First-principles data

NaTi₂Ni₆O₁₃ (R3̄, No. 148); PBE+U; largest on-site spin moment 1.510 μB